cubic YIr₄Cd (F4̄3m) by r2SCAN meta-GGA -> net spin moment 0.00 μB per atom
orthorhombic SrCaZnBiAs (Cmc2₁) by HSE06 with spin-orbit coupling -> CBM Rashba splitting coefficient calculated with HSE06 1.76 eV Å, uniaxial spin fraction at the CB edge (HSE06) 100 %, overall uniaxial spin fraction at the conduction band minimum in HSE06 100 %, HSE06 VBM valley splitting 0.000 meV, difference between the minimum direct gap and the fundamental gap (HSE06+SOC) 0.03 eV
cubic Mg₃Ge (Fm3̄m), wavelength: 250, thickness: 10 by PBEsol, from the optical spectrum -> ω_p,intra 7.18 eV
tetragonal PaAs₂ (P4/nmm) by r2SCAN meta-GGA -> net spin moment 0.00 μB per atom
beta-GaO(OH) (Pmn21) by G0W0@r²SCAN -> lowest direct r2SCAN+G0W0 bandgap 6.02 eV, minimum direct gap minus fundamental gap from G0W0 on top of r2SCAN 0.00 eV; vs measured: GaO(OH) (α, orthorhombic, Pnma): optical gap 5.27 eV (direct allowed, sol-gel film on quartz annealed at 300 C, UV-VIS absorption)
orthorhombic Sr₂Pd (Pnma) by r2SCAN meta-GGA -> flat-surface absorptance averaged over the solar spectrum 43 %, −ε_1/ε_2 at 633 nm 0.72, spectral reflectance at 633 nm 59 %, luminous transmittance in daylight (10 nm film) 48 %
Na2IrO3 (C2/m) by r2SCAN meta-GGA -> volumetric mass density 7.03 g/cm3, formation energy with respect to competing phases 8 meV atom⁻¹, E_coh 4.34 eV per atom, N(E_F) 0.11 per eV per atom
monoclinic AgSb₂S₃Br (P2₁/m) by r²SCAN+rVV10 -> formation energy from the elements -0.32 eV per atom